Calculated properties

compound; symmetry; theory; formation energy per atom [eV per atom]
ordered PbTe0.75Se0.25; Pm-3m, no. 221; rMS-RPBEl; -0.4